AgBiOSe (space group P4/nmm) by r²SCAN+rVV10 => net spin moment 0.00 μB per atom
monoclinic Sr7Se2Cl10 (space group C2/m) by DFT (PBE) => ΔEf -2.41 eV atom⁻¹
orthorhombic CdBa2O3 (space group Cmcm) by r²SCAN+rVV10 => ΔEf -2.24 eV atom⁻¹
tetragonal ZnCuPS4 (space group I-4) by hybrid DFT (HSE06) => computed minimum direct band gap 3.16 eV
tetragonal RbCs4Br5 (space group P4/mmm) by HSEsol => ΔEf -1.91 eV atom⁻¹
tetragonal WTa4C4 (space group I4/m) by DFT (PBE) => net spin moment 0.00 μB per atom
rhombohedral HoO2H (space group R3m) by r²SCAN+rVV10 => volume per atom 12.4 A^3/atom
cubic Ni2CdSe4 (space group Fd-3m) by the learned potential PET-OMATPES, at its own relaxed structure and not DFT's => volume after relaxation with a machine learning potential 20.83 A^3/atom, formation energy ΔEf with structures relaxed and evaluated by a machine-learned interatomic potential -0.372 eV atom⁻¹, formation energy with respect to competing phases, with relaxations and energies from the same ML interatomic potential 95 meV per atom